{"compound": "ordered Na₂Se₀.₇₅S₀.₂₅", "space_group": "Pm3̄m", "method": "PET-OMat-S (machine-learned potential)", "formation energy [eV/atom]": -1.07}
{"compound": "HfZr₅AuSn", "space_group": "Pmm2", "method": "r2SCAN", "formation energy [eV/atom]": -0.39}